Crystal & Symmetry & System & Functional & Energy of substitution [eV] \\
\hline
Ta5NbN6 & Pmm2 & O substituting for N (site 3 of 4), 1 in 12 & MACE-MPA-0 (machine-learned potential) & -0.34 \\
CaGe2 & P63mc & Zn substituting for Ge (site 2 of 2), 1 in 16 & PET-OMat-S (machine-learned potential) & 0.69 \\